An O atom (bonded to 1 In and 3 Zn; 3.99 Å from the defect) at interstitial H (charge +1; as a hydroxyl; nearest metals Zn at 2.3 Å, Ga at 2.4 Å, Zn at 2.4 Å, In at 2.6 Å and Zn at 2.7 Å) in amorphous InGaZnO4 (cooled at 3 K/ps) was studied in r²SCAN (remark: such values missed their lab check; a learned potential made the glass; the sign means little, as η is near 1), where its ¹⁷O C_Q equals 2.39 MHz and its electric field gradient asymmetry parameter equals 0.97.